* Zr<sub>2</sub>Al<sub>3</sub>C<sub>4</sub> (zirconium aluminum carbide) in P6<sub>3</sub>/mmc, No. 194, +4.5% shear, axes [0001] and [11-20]: GGA-PBEsol density of electronic states g(E) within roughly 0.4 eV on either side of the Fermi level 0.113 states/eV per atom, strain energy E<sub>s</sub> 12.83 meV atom⁻¹, τ<sub>shear</sub> 7.712 GPa
* TaMoS4 in R3m: optB88-vdW calculated band-gap energy 0.00 eV